Simulation summary

r2SCAN predicts that the Fe-Co-Ni compound Fe3CoNi3 (space group Cm, monoclinic) has a net magnetization of 1.73 Bohr magnetons per atom.
PBE gives vanadium tantalum oxide (VTaO4) (space group Pnc2, orthorhombic) a net magnetization of 0.33 Bohr magnetons per atom.